Simulation summary

According to HSE06, lithium antimonate (LiSbO3) [Pnna, orthorhombic] has a low-frequency dielectric constant of 12.9.

According to r2SCANh, LuTa7O19 [P-6c2] has a low-frequency dielectric constant of 38.3.

At the r2SCAN level, N8Si5Sr2 [Pmn21, orthorhombic] shows a low-frequency dielectric constant of 12.4.

At the r2SCAN level, N8Si6Sr [Imm2, orthorhombic] shows a low-frequency dielectric constant of 12.8.

At the r2SCAN+rVV10 level, Na2CuP [Cmcm] shows a low-frequency dielectric constant of 14.2.

According to r2SCANh, monoclinic double perovskite strontium yttrium niobate has a low-frequency dielectric constant of 29.6. Experiment gives it a static permittivity of 32 (ceramic, microwave frequency).

At the HSEsol level, chalcopyrite cadmium tin phosphide [I-42d, tetragonal] shows a low-frequency dielectric constant of 12.2. Experimentally, it has a static permittivity of 11.8 (chalcopyrite, 300 K, unpolarized, infrared).

According to r2SCAN, with HSE06's ε∞, double perovskite GdO6RuSr2 has a low-frequency dielectric constant of 23.0.